At the MACE-MPA-0 (machine-learned potential) level, orthorhombic AgGeRhS4 (Imma) shows a bulk modulus of 85 GPa. According to DFT (PBEsol), monoclinic AgGaSe4Zn2 (Pm) has a bulk modulus of 60 GPa. At the BEEF-vdW level, RhSeBr (P3m1) shows a bulk modulus of 23 GPa. At the DFT (LDA) level, tetragonal CuFeNi6 (P4/mmm) shows a bulk modulus of 243 GPa. At the EAM (force field) level, hexagonal Fe6PdPt (P-6m2) shows a bulk modulus of 145 GPa. According to HSE03, Ti2GaAl3 (R-3m) has a bulk modulus of 121 GPa. At the DFT (r2SCAN) level, ZrSi3C4 (Amm2) shows a bulk modulus of 189 GPa. At the DFT (PBEsol) level, InHF2 (P63/mmc) shows a bulk modulus of 24 GPa. At the hybrid DFT (HSE06) level, orthorhombic CoReTi4 (Cmmm) shows a bulk modulus of 175 GPa. According to WC, Co3Sb (Pm-3m) has a bulk modulus of 224 GPa. According to DFT (PBEsol), monoclinic Hg2MgS3 (Cm) (remark: doubtful: it relaxed to a cell whose proportions differ from the given one's by over 8%) has a bulk modulus of 59 GPa. According to EAM (force field), cubic CoFe7 (Fm-3m) (remark: doubtful: the cell is unstable against strain in DFT) has a bulk modulus of 117 GPa.